DFT results

According to r2SCAN, trigonal Ac2 O6 Ra3 (space group P-3m1) has a G of 31.4 GPa and a modulus of elasticity in tension of 83.6 GPa.